wurtzite CoO(0001) with 5.7 bridging OH per nm² (a model of cobalt's native oxide), carrying the product of O-H* + RuCpEt(CO)2 → O-RuEt(CO)2* + CpH, H2 adsorbed, 1.40 nm² cell, gas at 10 Pa | transition-state theory on HSE06-D3(BJ)//r²SCAN+rVV10 (remark: not checked against measurements) | base-10 logarithm of the equilibrium fractional coverage of the intact adsorbate at 250 °C, without reactions: -7.4
amorphous HfO2 with 6.7 OH per nm², Hf(NO3)4 adsorbed on a full inhibitor layer of butanethiol (bound by BuSH + OH* → C4H9S* + H2O; 3.3 per nm²), less one molecule per cell,, 1.19 nm² cell, gas at 10 Pa | transition-state theory on HSE06-D3(BJ)//r²SCAN+rVV10 (remark: not checked against measurements; one patch of a glass that a learned potential made; with estimated vibrations) | base-10 logarithm of the equilibrium fractional coverage of the intact adsorbate at 250 °C, without reactions: -0.5
amorphous Si3N4 functionalized with fluorine at 4.3 atoms/nm² and NH at 4.3 groups/nm², bis(cyclopentadienyl)ruthenium adsorbed, surface cell area 1.16 nm², p = 10 Pa | transition-state theory on HSE06-D3(BJ)//r²SCAN+rVV10 (remark: not checked against measurements; one patch of a glass that a learned potential made; the slab has a lower form) | base-10 logarithm of the equilibrium fractional coverage of the intact adsorbate at 250 °C, without reactions: -5.9
amorphous SiO2 with 4.1 OH per nm², carrying the product of O-H* + Mo(MeCp)(CO)2(NO) → O-Mo(CO)2(NO)* + MeCpH, H2 adsorbed, surface cell area 1.45 nm², p = 10 Pa | transition-state theory on ωB97M-V//r²SCAN+rVV10 (remark: not checked against measurements; one patch of a glass that a learned potential made; the slab has a lower form) | base-10 logarithm of the equilibrium fractional coverage of the intact adsorbate at 250 °C, without reactions: -7.4